DFT results

formula	space group	case	functional	result
half-Heusler MnPtSn	F-43m	-	PBEsol	incompressibility 119 GPa
Y4AgZn	P4/mmm	(110)-oriented surface, 10.0 Å film	PBEsol	work function Φ 3.13 eV
La2Ni3GaGe4	P-4m2	neutral Ga on the La site (Ga_La), 30-atom cell	GAM	average DOS within approximately ±0.4 eV of the Fermi level 0.486 states/eV per atom
Pb3SSe2	P-3m1	(11-20)-oriented surface, 4.3 Å film	PBEsol	surface formation energy 0.27 J m-2